* S at the coincidence interface of Mo(110) with N-terminated TiN(111), one solute atom per 0.98 nm², matched at 14:13 surface cells, rotated by 0.8°, TiN strained by 0.2% and -2.7%: RPBE (remark: not checked against measurements; an idealized interface, with no sites tried inside the TiN) ΔE_seg for the most stable segregation site, bulk Mo substitutional reference (negative = attractive) -0.84 eV